Calculated properties

KCu3S2 [C2/m], neutral S-on-Cu antisite (10-fold site), 36 atoms per supercell by PBEsol -> mean outward shift of the defect site's first shell of neighbours 0.107 Å, largest shift of a host atom 1.661 Å
VW2Ge2Si4(010) slab [Fmmm], 8.0 Å thick by PBE -> work function 4.29 eV